Computed values

ilmenite-type zinc metatitanate, (0001) surface, 9.2 Å film by r²SCAN -> E_vac − E_VBM 6.7 eV
rutile hafnium oxide, (100) surface, 4.9 Å film by HSE06@PBE -> E_vac − E_VBM 8.9 eV